According to DFT (r2SCAN), LiAgPb2F6 (space group R-3) has a mean Bader basin volume (Li) of 2.9 Å³, a mean Bader basin volume (Ag) of 18.8 Å³, a mean Bader basin volume (Pb) of 22.1 Å³ and a mean Bader basin volume (F) of 13.5 Å³.
At the DFT (r2SCAN) level, Ba2Pd3PtAs4 (space group P-4m2) shows a mean Bader basin volume (Ba) of 24.1 Å³, a mean Bader basin volume (Pd) of 19.7 Å³, a mean Bader basin volume (Pt) of 22.5 Å³ and a mean Bader basin volume (As) of 20.5 Å³.